Calculated properties

Formula; Symmetry; System; Theory; Remark; Result
monoclinic Rb4HCl2Br; P2/m; uniaxial [100] strain of -0.5%; B1WC; -; computed minimum direct energy gap 4.842 eV
CrTiCN; R3m; at 7.5 GPa; hybrid DFT (HSE06); -; lowest zone-centre optic mode frequency (negative when imaginary) 222.5 cm^-1
cubic sodium yttrium ruthenium hydride (NaYRuH6); F-43m; ε_biax = -0.8% in the (111) plane; DFT-PBEsol; without LO-TO splitting; highest Γ-point phonon frequency 1850 cm^-1
rhombohedral sodium iridium fluoride (NaIrF6); R-3; -; CHGNet 0.3.0 (machine-learned potential); -; lowest zone-centre optic mode frequency (negative when imaginary) 58.46 cm^-1